First-principles data

Compound  Symmetry  System  Theory  Volume per atom [A^3/atom]
InBN2  Cm  -  rVV10  12
Ga2AlAs3  P-4m2  -  PET-MAD-S 1.6 (machine-learned potential)  23
trigonal palladium nickel silicide PdNi3Si2  P-3m1  -  DFT-PBE  12
tetragonal Ta-W compound TaW2  I4/mmm  -  DFT-PBE  17
monoclinic CuSbI4  P2/m  -  DFT (LDA)  33
tetragonal In2AlP2As  I-4m2  -  MACE-MPA-0 (machine-learned potential)  25
WReS2Se2  P3m1  -  PBE+D3(BJ)  18
hexagonal lanthanum iridium silicide LaIr3Si2  P6/mmm  P = 2.5 GPa  DFT-PBEsol  16